Calculated properties

| Compound | Space group | Case | Theory | Remark | Result | observed |
|---|---|---|---|---|---|---|
| La3V4O12 | I4/mmm | double counting: following, bands: pbesol, kelvin: 600 | PBEsol+DMFT at 600 K, paramagnetic | - | energy gap from paramagnetic DMFT 0.0 eV; DMFT mass enhancement 2.04; Sommerfeld constant per formula unit calculated within DMFT 60.7 mJ/(mol K²); largest persistent on-site moment along one axis in the paramagnetic DMFT solution 0.67 Bohr magnetons; largest single-axis instantaneous local moment from dynamical mean-field theory 1.64 Bohr magnetons | - |
| ZrCoRh2 | P4/mmm | double counting: fixed, bands: r2scan, kelvin: 600 | r²SCAN+DMFT at 600 K with a fixed double counting, paramagnetic | - | energy gap from paramagnetic DMFT 0.0 eV; DMFT mass enhancement 1.38; largest persistent on-site moment along one axis in the paramagnetic DMFT solution 0.43 Bohr magnetons; largest single-axis instantaneous local moment from dynamical mean-field theory 1.51 Bohr magnetons | - |
| Ti7V6N13 | R-3 | double counting: following, bands: pbesol, kelvin: 600 | PBEsol+DMFT at 600 K, paramagnetic | - | energy gap from paramagnetic DMFT 0.0 eV | - |
| Co4RhPt3 | R-3m | - | r²SCAN+DMFT at 600 K with a fixed double counting, paramagnetic | - | energy gap from paramagnetic DMFT 0.0 eV; largest single-axis instantaneous local moment from dynamical mean-field theory 1.71 Bohr magnetons; largest persistent on-site moment along one axis in the paramagnetic DMFT solution 1.06 Bohr magnetons | - |
| Ti3MnC2 | P6_3/mmc | double counting: fixed, bands: r2scan, kelvin: 600 | r²SCAN+DMFT at 600 K with a fixed double counting, paramagnetic | - | energy gap from paramagnetic DMFT 0.0 eV; instantaneous local moment (DFT+DMFT) 3.46 Bohr magnetons | - |
| AlNb2O6 | P4_2/mnm | double counting: following, bands: r2scan, kelvin: 600 | r²SCAN+DMFT at 600 K, paramagnetic | - | energy gap from paramagnetic DMFT 0.0 eV; largest persistent on-site moment along one axis in the paramagnetic DMFT solution 0.33 Bohr magnetons; largest single-axis instantaneous local moment from dynamical mean-field theory 1.39 Bohr magnetons | - |
| TbCoIn2 | Pmma | double counting: fixed, bands: r2scan, kelvin: 600 | r²SCAN+DMFT at 600 K with a fixed double counting, paramagnetic | 4f levels left out; 4f moments left out | energy gap from paramagnetic DMFT 0.0 eV; largest persistent on-site moment along one axis in the paramagnetic DMFT solution 0.71 Bohr magnetons; largest single-axis instantaneous local moment from dynamical mean-field theory 1.56 Bohr magnetons | - |
| NiAs-type CrSe | - | double counting: following, bands: pbesol, kelvin: 600 | PBEsol+DMFT at 600 K, paramagnetic | - | energy gap from paramagnetic DMFT 0.0 eV; largest persistent on-site moment along one axis in the paramagnetic DMFT solution 3.99 Bohr magnetons; largest single-axis instantaneous local moment from dynamical mean-field theory 4.11 Bohr magnetons | - |
| MnTiTe2 | P-3m1 | double counting: fixed, bands: pbesol, kelvin: 600 | PBEsol+DMFT at 600 K with a fixed double counting, paramagnetic | - | energy gap from paramagnetic DMFT 0.0 eV; largest persistent on-site moment along one axis in the paramagnetic DMFT solution 3.96 Bohr magnetons; largest single-axis instantaneous local moment from dynamical mean-field theory 4.03 Bohr magnetons | - |
| trigonal V6C5 | - | - | PBEsol+DMFT at 600 K with a fixed double counting, paramagnetic | - | energy gap from paramagnetic DMFT 0.0 eV; DMFT mass enhancement 1.20; Sommerfeld constant per formula unit calculated within DMFT 14.8 mJ/(mol K²); largest single-axis instantaneous local moment from dynamical mean-field theory 1.74 Bohr magnetons; largest persistent on-site moment along one axis in the paramagnetic DMFT solution 0.13 Bohr magnetons | V6C5 (phase not stated): band gap 0 eV (metallic, no gap) |
| CoZn | P4/nmm | - | r²SCAN+DMFT at 600 K with a fixed double counting, paramagnetic | - | energy gap from paramagnetic DMFT 0.0 eV; largest single-axis instantaneous local moment from dynamical mean-field theory 1.48 Bohr magnetons; largest persistent on-site moment along one axis in the paramagnetic DMFT solution 0.60 Bohr magnetons | - |
| FeRhAl2 | I4/mmm | double counting: fixed, bands: r2scan, kelvin: 600 | r²SCAN+DMFT at 600 K with a fixed double counting, paramagnetic | - | energy gap from paramagnetic DMFT 0.0 eV; largest persistent on-site moment along one axis in the paramagnetic DMFT solution 0.60 Bohr magnetons; largest single-axis instantaneous local moment from dynamical mean-field theory 1.67 Bohr magnetons | - |
| BaTcO3 | Pm-3m | double counting: following, bands: r2scan, kelvin: 600 | r²SCAN+DMFT at 600 K with no U on the anions, paramagnetic | - | energy gap from paramagnetic DMFT 0.0 eV; largest persistent on-site moment along one axis in the paramagnetic DMFT solution 0.77 Bohr magnetons; largest single-axis instantaneous local moment from dynamical mean-field theory 1.82 Bohr magnetons | - |
| Mo2Fe3Si | P63/mmc | j: 0.5, double counting: fixed, bands: r2scan, kelvin: 600 | r²SCAN+DMFT at 600 K with J = 0.5 eV and a fixed double counting, paramagnetic | - | energy gap from paramagnetic DMFT 0.0 eV; largest persistent on-site moment along one axis in the paramagnetic DMFT solution 0.60 Bohr magnetons | - |
| Sr7Sc2Hf4V2As2O17 | I4/mmm | double counting: following, bands: pbesol, kelvin: 600 | PBEsol+DMFT at 600 K, paramagnetic | - | energy gap from paramagnetic DMFT 0.0 eV; long-time μ_loc (DMFT) 1.57 Bohr magnetons; instantaneous local moment (DFT+DMFT) 2.37 Bohr magnetons | - |
| VMo2 | C2/m | - | PBEsol+DMFT at 600 K with a fixed double counting, paramagnetic | - | energy gap from paramagnetic DMFT 0.0 eV; DMFT mass enhancement 1.10; Sommerfeld constant per formula unit calculated within DMFT 4.4 mJ/(mol K²); largest single-axis instantaneous local moment from dynamical mean-field theory 1.83 Bohr magnetons; largest persistent on-site moment along one axis in the paramagnetic DMFT solution 0.10 Bohr magnetons | - |
| Ni2Pd3Cu2Au | P-4m2 | u: 4.0, double counting: fixed, bands: r2scan, kelvin: 600 | r²SCAN+DMFT at 600 K with U = 4 eV and a fixed double counting, paramagnetic | - | energy gap from paramagnetic DMFT 0.0 eV; largest persistent on-site moment along one axis in the paramagnetic DMFT solution 0.39 Bohr magnetons; largest single-axis instantaneous local moment from dynamical mean-field theory 1.03 Bohr magnetons | - |
| Fe2PdSb6 | P2_1 | double counting: fixed, bands: r2scan, kelvin: 400 | r²SCAN+DMFT at 400 K with a fixed double counting, paramagnetic | - | energy gap from paramagnetic DMFT 0.0 eV; largest persistent on-site moment along one axis in the paramagnetic DMFT solution 0.49 Bohr magnetons; largest single-axis instantaneous local moment from dynamical mean-field theory 1.72 Bohr magnetons | - |
| YFe2SiC | Cmcm | double counting: fixed, bands: pbesol, kelvin: 600 | PBEsol+DMFT at 600 K with a fixed double counting, paramagnetic | - | energy gap from paramagnetic DMFT 0.0 eV; DMFT mass enhancement 1.90; Sommerfeld constant per formula unit calculated within DMFT 36.2 mJ/(mol K²); largest persistent on-site moment along one axis in the paramagnetic DMFT solution 0.67 Bohr magnetons; largest single-axis instantaneous local moment from dynamical mean-field theory 1.84 Bohr magnetons | YFe2SiC (Cmcm): band gap 0 eV (a metal, no gap) |
| Heusler Co2TiSn | - | double counting: fixed, bands: r2scan, kelvin: 600 | r²SCAN+DMFT at 600 K with a fixed double counting, paramagnetic | - | energy gap from paramagnetic DMFT 0.0 eV; largest persistent on-site moment along one axis in the paramagnetic DMFT solution 0.50 Bohr magnetons; largest single-axis instantaneous local moment from dynamical mean-field theory 1.56 Bohr magnetons | - |
| Co3GaGe2 | P6/mmm | double counting: fixed, bands: r2scan, kelvin: 600 | r²SCAN+DMFT at 600 K with a fixed double counting, paramagnetic | - | energy gap from paramagnetic DMFT 0.0 eV; DMFT mass enhancement 1.50; largest persistent on-site moment along one axis in the paramagnetic DMFT solution 0.27 Bohr magnetons; largest single-axis instantaneous local moment from dynamical mean-field theory 1.39 Bohr magnetons | - |
| Co2Ga3 | P-3m1 | - | r²SCAN+DMFT at 600 K with a fixed double counting, paramagnetic | - | energy gap from paramagnetic DMFT 0.0 eV; DMFT mass enhancement 1.41; largest single-axis instantaneous local moment from dynamical mean-field theory 1.39 Bohr magnetons; largest persistent on-site moment along one axis in the paramagnetic DMFT solution 0.21 Bohr magnetons | - |
| Nb4Mn6AuGa | P-3m1 | double counting: fixed, bands: r2scan, kelvin: 600 | r²SCAN+DMFT at 600 K with a fixed double counting, paramagnetic | - | energy gap from paramagnetic DMFT 0.0 eV; largest persistent on-site moment along one axis in the paramagnetic DMFT solution 1.09 Bohr magnetons; largest single-axis instantaneous local moment from dynamical mean-field theory 2.34 Bohr magnetons | - |
| Hf2MnIn | P4/mmm | double counting: fixed, bands: pbesol, kelvin: 600 | PBEsol+DMFT at 600 K with a fixed double counting, paramagnetic | - | energy gap from paramagnetic DMFT 0.0 eV; DMFT mass enhancement 1.11; Sommerfeld constant per formula unit calculated within DMFT 4.8 mJ/(mol K²); long-time μ_loc (DMFT) 0.18 Bohr magnetons; largest single-axis instantaneous local moment from dynamical mean-field theory 1.78 Bohr magnetons | - |
| Mn2FeGe | I-4m2 | double counting: fixed, kelvin: 600 | r²SCAN+DMFT at 600 K with a fixed double counting, paramagnetic | - | energy gap from paramagnetic DMFT 0.0 eV; largest persistent on-site moment along one axis in the paramagnetic DMFT solution 2.41 Bohr magnetons; largest single-axis instantaneous local moment from dynamical mean-field theory 2.92 Bohr magnetons | - |
| Mn2CuAl3 | C2/m | double counting: fixed, bands: r2scan, kelvin: 600 | r²SCAN+DMFT at 600 K with a fixed double counting, paramagnetic | - | energy gap from paramagnetic DMFT 0.0 eV; largest persistent on-site moment along one axis in the paramagnetic DMFT solution 1.98 Bohr magnetons; largest single-axis instantaneous local moment from dynamical mean-field theory 2.59 Bohr magnetons | - |
| MnTi3N3 | P4/nmm | double counting: fixed, bands: pbesol, kelvin: 600 | PBEsol+DMFT at 600 K with a fixed double counting, paramagnetic | - | energy gap from paramagnetic DMFT 0.0 eV; DMFT mass enhancement 1.80; Sommerfeld constant per formula unit calculated within DMFT 13.1 mJ/(mol K²); largest persistent on-site moment along one axis in the paramagnetic DMFT solution 1.26 Bohr magnetons; largest single-axis instantaneous local moment from dynamical mean-field theory 2.43 Bohr magnetons | - |
| NaZr2TiSe6 | P-31m | u: 9.0, double counting: fixed, bands: pbesol, kelvin: 600 | PBEsol+DMFT at 600 K with U = 9 eV and a fixed double counting, paramagnetic | - | energy gap from paramagnetic DMFT 0.0 eV; largest persistent on-site moment along one axis in the paramagnetic DMFT solution 0.84 Bohr magnetons; largest single-axis instantaneous local moment from dynamical mean-field theory 1.56 Bohr magnetons | - |
| Ti6MnSn2 | P-62m | double counting: fixed, bands: r2scan, kelvin: 600 | r²SCAN+DMFT at 600 K with a fixed double counting, paramagnetic | - | energy gap from paramagnetic DMFT 0.0 eV; DMFT mass enhancement 1.22; long-time μ_loc (DMFT) 0.16 Bohr magnetons; instantaneous local moment (DFT+DMFT) 1.89 Bohr magnetons | - |
| AcCo2Ni3 | Pmma | double counting: fixed, bands: r2scan, kelvin: 600 | r²SCAN+DMFT at 600 K with a fixed double counting, paramagnetic | - | energy gap from paramagnetic DMFT 0.0 eV; largest persistent on-site moment along one axis in the paramagnetic DMFT solution 0.77 Bohr magnetons; largest single-axis instantaneous local moment from dynamical mean-field theory 1.53 Bohr magnetons | - |
| LuMnAl2 | Cmcm | double counting: fixed, bands: pbesol, kelvin: 600 | PBEsol+DMFT at 600 K with a fixed double counting, paramagnetic | - | energy gap from paramagnetic DMFT 0.0 eV; largest persistent on-site moment along one axis in the paramagnetic DMFT solution 2.70 Bohr magnetons; largest single-axis instantaneous local moment from dynamical mean-field theory 3.07 Bohr magnetons | - |
| A-site-ordered perovskite BaLaCo2O6 | - | double counting: following, bands: r2scan, kelvin: 600 | r²SCAN+DMFT at 600 K, paramagnetic | - | energy gap from paramagnetic DMFT 0.0 eV; long-time μ_loc (DMFT) 0.44 Bohr magnetons; instantaneous local moment (DFT+DMFT) 1.27 Bohr magnetons | - |